Crystal & Symmetry & System & Theory & Remark & ΔEf [eV] \\
\hline
V6Ni7 & R-3m & neutral vanadium vacancy (Vac(V)) (14-fold site), 52-atom host supercell, Ni-rich regime & GGA-PBEsol & - & 2.2 \\
FeNi5 & Amm2 & neutral Fe vacancy, 36-atom cell, Fe-rich & r²SCAN & - & 1.7 \\
LaNiAgSi2 & P4/nmm & neutral silver vacancy (VAg), 30-atom simulation cell, with respect to the elemental phases & N12 & doubtful: it includes the strain energy of another functional's geometry & 2.2 \\
In3AlAs2Sb2 & Fmm2 & neutral arsenic-on-aluminum antisite defect (AsAl), 32-atom simulation cell, with respect to the elemental phases & GGA-PBEsol & - & 1.6 \\